Computed values

Within transition-state theory on optB88-vdW//r2SCAN+rVV10 (no better than guessing on published processes), the initial uptake of tetrakis(dimethylamido)hafnium after the inhibitor butyl(dimethylamino)dimethylsilane (100 Pa; a layer with a one-molecule gap in each cell wherever it stays) on clean W(110) vs. a-Si3N4, σ(NH2) = 4.3 nm⁻², σ(NH) = 4.3 nm⁻² (precursor at 10 Pa) (remark: r2SCAN+rVV10 missed its lab check on sticking probabilities; first steps on ideal surfaces, not a film's selectivity; one patch of a glass that a learned potential made; the limits are for a further step that takes 1 s or no time; the slab has a lower form; this approach missed its lab check on selectivity; uptake on W(110) is rough) is found to have a lower bound on the orders of magnitude by which uptake is faster on W(110) than on Si3N4 at 250 °C of -6.4, a lower bound on the orders of magnitude by which uptake is faster on W(110) than on Si3N4 at 350 °C of -5.5, an upper limit of the common logarithm of the uptake rate on W(110) divided by that on Si3N4, 250 °C of -3.5 and an upper limit of the common logarithm of the uptake rate on W(110) divided by that on Si3N4, 350 °C of -2.9.